Simulation summary

According to LAK with a full core hole on r2SCAN geometries, an O atom (neighbours In at 2.12 Å (which has 6 O), In at 2.12 Å (6 O), In at 2.13 Å (6 O)) in amorphous In2O3 (a-In2O3) (quenched sample no. 4, free of defects, convolved with a 1 eV broadening function, energies calibrated on the observed peak of ZnO) (remark: not checked against measurements; a learned potential made the glass) has an oxygen K-edge photoabsorption cross section at peak 1 of 3 of 1.08 Mb, a σ_peak (O K-edge, 2nd of 3 peaks) of 0.67 Mb and a photoabsorption cross-section σ at the 3rd of 3 O K-edge peaks of 0.65 Mb.

According to rev-vdW-DF2, an ordered monolayer of the thiol C12H26S (R-SH → RS* + ½ H2, R = dodecyl) on clean Mo(110) single-crystal surface (surface density 4.09 molecules per nm², 2 in each cell) (remark: not checked against measurements) has an energy change per molecule on reaction of the gas with the uncoated surface (negative if energy is released) of -3.43 eV, a reaction energy per unit area relative to the uncoated surface and gas-phase molecules (negative = favorable) of -14.0 eV/nm² and a φ (uncoated substrate) of 4.83 eV.

At the r2SCAN-D4//ωB97X-D3(BJ) level, the ligand redistribution WOF4(g) + SiH2Cl2(g) → WOClF3(g) + SiH2ClF(g) (remark: not checked against measurements) shows a ΔH_rxn at 298 K of -18.3 kJ mol⁻¹.

At the HSE06 ΔSCF on r2SCAN geometries level, the B_Si–Sb_Si complex in diamond cubic Si (charge 0, atom: Sb with 1 B at 2.31 Å and 3 Si at 2.58 Å, part of the defect) (remark: such values missed their lab check, which had only other elements; one k-point can split like atoms by about 0.3 eV) shows a Sb 3d core-level shift with respect to Sb_Si in the +1 charge state of -0.38 eV.

At the r2SCAN ΔSCF on HSE06 geometries level, an O atom (bonded to 3 Hf at 2.00 to 2.10 Å; 5.9 Å into the amorphous HfO2 from the interface) in a stack of In-terminated InAs(001) capped with HfO2 (remark: atoms' shifts narrowly missed their lab check; one small model of the interface) shows an O 1s chemical shift from the average binding energy in the bulk-like region of the amorphous HfO2 of 0.20 eV.

At the r2SCAN ΔSCF level, the point defect H_i in h-BN [P63/mmc] (at the measured lattice, charge +1, atom: B with 3 N at 1.42 to 1.53 Å, 2.0 Å from the defect) (remark: such values missed their lab check, which had only other elements) shows a B 1s binding energy shift with respect to the pristine bulk of 1.71 eV, a B 1s initial-state CLS vs. defect-free bulk of 1.78 eV and a final-state contribution to the B 1s core-level shift relative to the perfect crystal of -0.07 eV.

At the B2GP-PLYP-D3(BJ)//ωB97X-D3(BJ) level, the gas-phase ion-pair formation e⁻ + SnCl2(PMe3) → SnCl2⁻ + PMe3⁺ + e⁻ (remark: not checked against measurements) shows a thermochemical threshold at 0 K of 7.32 eV.

At the RPBE//r2SCAN+rVV10 level, the reaction aniline → NHPh* + H* (by N-H scission, on the surface's metal atoms) on Ru(0001)-(2×2)-O (0.25 ML, hcp sites) (1.01 nm² supercell) (remark: not checked against measurements) shows a reaction energy to the adsorbed products, relative to the separated reactants of 0.44 eV.

According to RPBE//r2SCAN+rVV10, the reaction SiH2* → Si* + H2(g) (elimination from an adsorbed fragment; the group's H leaves with one of its own H atoms) bridging the two atoms of one dimer (Ge and Ge) on otherwise clean 1 ML Ge/Si(001)-(2×1) (2.36 nm² surface cell) (remark: not checked against measurements; a higher saddle may lie on the way) has an Ea of 1.68 eV and an activation energy of the reverse reaction starting from the adsorbed products of 0.50 eV.

At the B2GP-PLYP-D3(BJ)//ωB97X-D3(BJ) level, dissociative electron attachment to gas-phase SnCl2Br yielding SnCl2⁻ + Br (remark: not checked against measurements) shows a thermochemical threshold at 0 K of -0.28 eV.

According to ωB97X-D3(BJ), gaseous MoO(BCl2O)Cl3 has a dipole moment of 0.29 D.

At the DFT-PBEsol level, diffusion of the Al self-interstitial along the Σ5 (310)[001] symmetric tilt grain boundary in CsCl-type RuAl (remark: not checked against measurements) shows an energy barrier to migration along [001] of 2.02 eV.

According to HSE06 on r2SCAN geometries, an O atom (bonded to 2 Ga and 1 Zn; 2.67 Å from the defect) at interstitial H (charge -1; as a hydroxyl; nearest metals Ga at 2.3 Å, Zn at 2.5 Å, Ga at 2.7 Å, Ga at 2.8 Å and Zn at 3.0 Å) in a-InGaZnO4 (low density, 4.75 g/cc) (remark: such values missed their lab check; a learned potential made the glass; it may ionize in a larger cell; metals trap two of the electrons, and in HSE06 such forms are almost never as stable as charge +1; includes a lasting rearrangement of the glass) has a NQCC C_Q for ¹⁷O of 5.04 MHz.

According to DFT-HSE06, interstitial oxygen in a monoclinic HfO2(010) stack between Pt(111) electrodes (interface 2, 1.9 Å from the electrode's surface plane, 9.4×10¹³ /cm²) (remark: one site in one model; run without spin; not checked against measurements) has a defect formation energy at the electrode Fermi level, referenced to O2 molecules of -2.40 eV.

At the r2SCAN+rVV10 level, cubic zinc-blende GaN with 8.33% of the cations substituted by Gd (zero stress, one Ga44Gd4N48 special quasirandom structure (SQS)) shows a cell volume normalised by the number of cation sites of 23.65 Å3.

According to DFT-HSE06, interstitial K in cubic Y2O3 [Ia-3] (remark: this charge state isn't settled) has a closest potassium–oxygen distance, charge state -1 of 2.43 Å.

At the dielectric-dependent range-separated hybrid r2SCAN level, gallium atom replacing molybdenum in a free-standing 2H-MoS2 monolayer (remark: such values missed their lab check) shows a (1-/2-) thermodynamic transition level above the valence band edge of 2.50 eV, a (1-/2-) thermodynamic transition level below the conduction band edge of 0.26 eV and a position of the -1/-2 defect transition level relative to E_vac of -4.16 eV.

At the r2SCAN+rVV10 level, the reaction [C4H9N]H* + Hf(NMe2)4 → [C4H9N]Hf(NMe2)3* + HNMe2 (Hf(NMe2)4 = tetrakis(dimethylamido)hafnium) at a full inhibitor layer of butylamine (bound by BuNH2 → C4H10N* + ½ H2; 6.1 per nm²), less one molecule per cell, on clean (110) facet of W (1.48 nm² supercell) (remark: not checked against measurements; from a constrained structure, not a true saddle) shows a transition-state energy relative to the separated reactants of 6.33 eV and an Ea from the adsorbed state of 6.97 eV.

According to HISS + transition-state theory with r2SCAN prefactors, O-vacancy defect in a-In-Ga-Zn-O of metal composition In:Ga:Zn = 1:4:1 (atomic) (174-atom supercell, sample 4) (remark: a learned potential made the glass; not checked against measurements) has a log10 of the effective defect diffusivity in cm²/s at 100 °C, Fermi level at the conduction band minimum, including trapping at charge 0 of -34.5, a log10 of the effective defect diffusivity in cm²/s at 200 °C, Fermi level at the conduction band minimum, including trapping at charge 0 of -27.2, a log10 of the effective defect diffusivity in cm²/s at 300 °C, Fermi level at the conduction band minimum, including trapping at charge 0 of -22.5 and a log10 of the effective defect diffusivity in cm²/s at 400 °C, Fermi level at the conduction band minimum, including trapping at charge 0 of -19.2.

According to ωB97M-V//PBE0-D3(BJ), the gas-phase reaction MoCl5(thf) → MoCl5 + THF (thf: tetrahydrofuran) (remark: this method missed its lab check) has a reaction enthalpy for bond cleavage at 298 K of 82.2 kJ mol⁻¹, a ΔrG (298 K, 1 bar) of 31 kJ mol⁻¹, a ΔrG (500 K, 1 bar) of -4 kJ mol⁻¹ and a ΔrG (700 K, 1 bar) of -39 kJ mol⁻¹.

According to rev-vdW-DF2, an isolated Ni atom adsorbed on the clean α-Al2O3(0001) surface (adsorbed without reacting with the surface) (remark: the same calculation in r2SCAN+rVV10 missed its lab check; the program warned about an electronic state) has a single-atom adsorption strength relative to the gas-phase atom (higher = more strongly bound) of 1.77 eV.

According to r2SCAN on PBEsol geometries, randomly placed B atoms on Si sites in NiSi2 [Fm-3m] (5.8 per 100 lattice sites, or 9% of the Si sites) has a N(EF) of 0.25 states/(eV atom).

According to r2SCAN with HSE06 band edges, the point defect Ni_i in alpha-AlF3 (remark: a lower state may be missing; less sure for a partly filled d or f shell; an unsure finite-size correction; the host's gap may be too narrow) has a (2+/1+) thermodynamic transition level above the valence band edge of 5.00 eV and a (2+/1+) thermodynamic transition level below the conduction band edge of 5.52 eV.

At the r2SCAN+rVV10 on rescaled rev-vdW-DF2 geometries level, the Ru_Si defect 3.5 Å beneath the Ni-terminated (100) surface of δ-Ni2Si (lattice parameters b < a < c) (remark: the same calculation in rev-vdW-DF2 missed its lab check on pure metals; the clean slab may be magnetic; metastable, as a structure with a displaced host atom lies lower) shows a reaction energy ΔE for host + Ru(s) → Ru-substituted host + Si(s) of 3.42 eV.

According to optB88-vdW//rev-vdW-DF2, the Ti(NH2)F3 adsorbate on the N/Ti-terminated TiN(100) facet (remark: the same calculation in rev-vdW-DF2 missed its lab check) has a formation energy taking Ti(s), HF(g), NH3(g) and H2(g) as the reference states of -8.46 eV.

According to LAK + Boltzmann transport, fcc Al(111) with a N coverage of 8.1 atoms/nm², randomly deposited and annealed (2-sample average, 111 Å² lateral cell) (remark: the same calculation in r2SCAN missed its lab check) has a non-specularity 1 − p of electron scattering (0 if specular) of 0.850 and a dρ/d(1/t) per surface in the thick-film limit of 8.21 μΩ cm nm.

According to optB88-vdW//rev-vdW-DF2, the reaction SiCl3OC(CH3)(CHC(CH3)(O))* → SiCl2OC(CH3)(CHC(CH3)(O))* + Cl* on Si-terminated CoSi2(111) (remark: not checked against measurements; a lower, chelated state may have been missed) has a surface reaction energy ΔE, each adsorbate in its own cell of -0.67 eV.

According to PBEsol ΔSCF on r2SCAN+rVV10 geometries, a C atom (in C3H7Cl2Si; bonded to 2 H, C and Si) of the adsorbed product of the step O-H* + Si(nPr)Cl3 → O-Si(nPr)Cl2* + HCl on hydroxylated monoclinic HfO2(-111), with 2.3 terminal OH and 2.3 bridging OH per nm² (coverage 0.76 per nm²) (remark: not checked against measurements; the product may have lower forms) has a core-level C 1s binding-energy shift (relative to C bonded to 2 H, C and Si in gaseous Si(nPr)Cl3) of -2.11 eV.

According to HSE06 (partly with r2SCAN force constants) + T-matrix and Boltzmann transport, V on Zn's site in wurtzite ZnO [P63mc] (charge +3, no free-carrier scattering, 1e20 defects/cm³) (remark: the same calculation in r2SCAN missed its lab check on dopants that give free carriers; the defect's scattering is probably a little low; the longest shear waves are probably too slow) has an average rate of phonon scattering by defects at 0.5 THz of 0.10 ns⁻¹ and an average rate of phonon scattering by defects at 1 THz of 1.1 ns⁻¹.

At the rev-vdW-DF2 level, substitutional Cl at a top-layer Al site of the Al-terminated Al3Ta(110) surface (Cl shifts off the site during geometry optimization) (remark: this method missed its lab check on pure metals) shows an energy to replace one aluminum atom with chlorine, referred to gaseous HCl less half a molecule of H2 and to solid aluminum of -0.25 eV and an E_seg (vs. equivalent site 5.3 Å deep, negative when this site is preferred) of -3.75 eV.

According to optB88-vdW//rev-vdW-DF2, Al(CH3)Br2* dissociation to Al(CH3)Br* + Br* on the Al3Sc(111) surface exposing both Al and Sc (remark: the same calculation in rev-vdW-DF2 missed its lab check) has a transition-state energy relative to the adsorbed reactant of 0.07 eV and an energy of the activated complex relative to the reactant in the gas phase of -1.87 eV.

According to optB88-vdW//r2SCAN+rVV10, tetrakis(dimethylamido)hafnium adsorbed on a full inhibitor layer of butylphosphonic acid (bound by BuPO3H2 + OH* → PC4H10O3* + H2O; 3.4 per nm²) on non-crystalline SiO2 with 4.1 surface OH groups per square nanometer (1.45 nm² supercell) (remark: not checked against measurements; one patch of a glass that a learned potential made; the slab has a lower form) has an adsorption energy for molecular (undissociated) adsorption, negative if favourable of -1.11 eV.